| formula | case | method | remark | result |
|---|---|---|---|---|
| hydroxylated α-cristobalite SiO2(101) (single silanols, 4.9 OH/nm²) | band of the Si-O stretch of OH bonded to Ru and Si (mixed with the bend of CH bonded to two C and Ru; one mode per cell) at the reacting site after the step O-H* + RuCp2 → O-Ru(C5H5)* + CpH, 1.6 nm² per periodic cell | rev-vdW-DF2 | such values missed their lab check in r2SCAN+rVV10; the product may have lower forms | harmonic wavenumber 836 cm-1 |
| clean (-111) face of HfO2 in the monoclinic phase | surface Hf atom (bonded to 6 O, and to N of the adsorbate; 1.3 Å below the adsorbate-free surface's top heavy atom) beside intact adsorbed NMe3, adsorbed at an areal density of 0.76/nm² | r2SCAN on r2SCAN+rVV10 geometries | - | Bader charge of Hf (ground state) 2.62 e; Bader charge of Hf (with the core hole, counting its charge) 2.75 e |